Task: estimate the r²SCAN result for Os2NpSi2 (space group I4/mmm).
Answer: electric field gradient Vzz at Os 13.7 ×10²¹ V/m², η of the EFG at Os 0.09, Os NQCC (absolute value) 285 MHz and position of the highest-frequency peak in the osmium NQR spectrum 143 MHz

Q: What does r²SCAN give for AuPdSrGe2 (space group I-4m2)?
A: The electric field gradient Vzz at Au is 4.68 ×10²¹ V/m², the η of the EFG at Au is 0.00, the Au NQCC (absolute value) is 61.9 MHz and the position of the highest-frequency peak in the gold NQR spectrum is 30.9 MHz.

Q: What does r²SCAN give for Cu5Pt6Hf (space group Cmmm)?
A: The electric field gradient Vzz at Hf is -12.3 ×10²¹ V/m², the η of the EFG at Hf is 0.39, the Hf NQCC (absolute value) is 999 MHz and the position of the highest-frequency peak in the hafnium NQR spectrum is 211 MHz.

Task: estimate the r²SCAN result for AuKO2 (space group Cmcm).
Answer: electric field gradient Vzz at Au -12.1 ×10²¹ V/m² and η of the EFG at Au 0.54